First-principles data

Al(CH₃)-precovered (5.7 nm⁻²), Al-terminated Al₃Ti(110) with adsorbed CH₃, surface cell area 1.4 nm² | RPBE//rev-vdW-DF2 (remark: the same calculation in rev-vdW-DF2 missed its lab check on clean surfaces; the layer rearranges into a lower form than its reference; the search may have missed a lower arrangement of the layer) | adsorption energy ΔE_ads (exothermic negative): -1.42 eV | change in E_ads with respect to the pristine surface (positive = less strongly bound): 0.19 eV
CH₃CH₂OH(ads) on Mo(110) with an initial acetylacetonate coverage of 2.3 per nm², 1.75 nm² cell, acac: acetylacetonate | optB88-vdW//rev-vdW-DF2 (remark: the same calculation in rev-vdW-DF2 missed its lab check on clean surfaces; the layer has a lower arrangement that the search missed) | adsorption energy ΔE_ads (exothermic negative): -0.91 eV
CHF₃/aminated m-HfO₂(001) (3.8 μ-NH₂ and 3.8 μ-OH per nm²), molecularly adsorbed at 0.95 per nm² | r²SCAN+rVV10 (remark: not checked against measurements; the surface is metastable, as it has a lower form) | adsorbate binding energy Eb (more negative = stronger binding): -0.45 eV
SiH3Br adsorbed on Mo/Si-terminated tetragonal MoSi2(110) | RPBE//rev-vdW-DF2 (remark: the same calculation in rev-vdW-DF2 missed its lab check) | adsorption energy ΔE_ads (exothermic negative): -0.87 eV | ΔEf (vs. SiH₄(g), HBr(g), H₂(g)): -1.55 eV
GaEt3 adsorbed on θ-TaN(0001), with a full layer of NH in the places of the next N, coverage 1.12 per nm², intact | r²SCAN+rVV10 (remark: not checked against measurements; an idealized termination) | adsorbate binding energy Eb (more negative = stronger binding): -0.87 eV
atomic F adsorbed on Ir(111) precovered with 23.3 B per nm², 1.03 nm² cell | r²SCAN+rVV10//rev-vdW-DF2 (remark: the same calculation in rev-vdW-DF2 missed its lab check on clean surfaces; the search may have missed a lower arrangement of the layer) | adsorption energy ΔE_ads (exothermic negative): -5.36 eV | change in E_ads with respect to the pristine surface (positive = less strongly bound): -1.84 eV
GaMe3 adsorbed on bare 4H-SiC(11-20), molecularly adsorbed at 0.93 per nm² | HSE06-D3//r²SCAN+rVV10 (remark: the same calculation in r2SCAN+rVV10 missed its lab check; partly dissociated, with a bond stretched by over 18%; at best metastable, as a reacted form is lower in r2SCAN+rVV10) | adsorbate binding energy Eb (more negative = stronger binding): -2.80 eV
Rh(C₂H₄)₂(C5H7O2) on O-precovered Rh(111) (7.6 O per nm²), 1.57 nm² cell, acac: acetylacetonate | optB88-vdW//rev-vdW-DF2 (remark: the same calculation in rev-vdW-DF2 missed its lab check on clean surfaces; the layer has a lower arrangement that the search missed) | adsorption energy ΔE_ads (exothermic negative): -1.90 eV